DFT results

Calculations on Li₃Ag₂AuF₆ in C2/m with PBEsol yield a ΘD (elastic) of 266.8 K.

With r²SCAN, we obtain for ordered Ga₀.₅Al₀.₅N in Pmmn (under 8 GPa pressure) a frequency of the lowest Γ-point optical mode (negative values denote imaginary frequencies) of 171.3 cm-1, an average κL at 300 K of 27.16 W/m·K and an average lattice thermal conductivity of the isotopically pure crystal at 300 K of 27.39 W/m·K.

With r²SCAN, we obtain for Sc₂InYN₄ in P2/m an electron effective mass m* of 0.33 mₑ.

Calculations on TiMnMo in Imma with r²SCAN (remark: doubtful; without LO-TO splitting) yield a maximum zone-center phonon frequency (no LO-TO splitting) of 371 cm-1.

Calculations on Ba₆HfO₈ in Fm3̄m (under 2 GPa pressure) with HSEsol yield a computed Eg (direct) of 3.805 eV.

Calculations on CsSnF₂Br in Cm (-0.75% strain applied along the [010] axis) with DD-PBE0 yield a computed Eg (direct) of 5.087 eV.

With r²SCAN, we obtain for MgLaPdSi₂ in I4̄m2 a N(E) within ~0.2 eV of EF of 0.250 states/eV per atom, an unscreened plasma energy averaged over polarisation directions of 3.929 eV, an unscreened plasma energy in the basal plane of 4.105 eV, a Drude plasma energy ħω_p along the c axis of 3.551 eV, a ρ0λ averaged over transport directions of 22.02 10⁻¹⁶ Ω m² and a (ρλ)_ab of 21.31 10⁻¹⁶ Ω m².

Calculations on A15 V₃Pd in Pm3̄n with PET-OMAD-S (machine-learned potential) yield a frequency of the lowest Γ-point optical mode (negative values denote imaginary frequencies) of 130.2 cm-1.

Calculations on KNaHgTe₂ in I4̄m2 with LDA (remark: doubtful: the gap is so narrow that the bands may be crossed or inverted) yield a computed bandgap energy of 0.08 eV.

With r2SCAN+SOC, we obtain for In2AgZn in P4mm a volume of 20.6 Å3/atom.

With PBEsol, we obtain for ordered HfSn₀.₅Si₀.₅O₄ in Cmm2 an electron effective mass m* of 0.47 mₑ.

With PBEsol+D3(BJ), we obtain for Mg₂Si in Fm3̄m a frequency of the lowest Γ-point optical mode (negative values denote imaginary frequencies) of 274.0 cm-1.

With r²SCAN, we obtain for Ag₃Cu in Pm3̄m an E_form of 0.09 eV/atom.

Calculations on AlLaCu in P4/nmm with HSE06 yield an E_form of -0.36 eV/atom.

With AM05, we obtain for CsTlInNbTe₄ in I222 (remark: doubtful) a hole effective mass mh* harmonically averaged over directions of 0.506 mₑ.

Calculations on Ba₂SrSO₆ in Fm3̄m with PBEsol yield a computed Eg (direct) of 3.635 eV.